* clean AlAs(110), band of the skeletal bend at C bonded to As and three C (mixed with the bend of AsH bonded to Al and C; bend of AsH bonded to three Al; the 2nd highest in wavenumber of 3 such; one mode per cell) at the reacting site after the step AsH2C(CH3)3(g) → AsHC(CH3)3* + H* (at two bonded surface atoms (bare Al and bare As)), 1.4 nm² per periodic cell: rev-vdW-DF2 (remark: the product may have lower forms) harmonic frequency ω 507 cm^-1
* alpha-Al<sub>2</sub>O<sub>3</sub>, (C<sub>O</sub> + Ge<sub>Al</sub>) complex, charge -1, C1 symmetry, local vibrational mode: the highest of 2: HSE06 at r2SCAN's lattice (remark: its lab check passed, but had no case like this) harmonic frequency ω 1082 cm^-1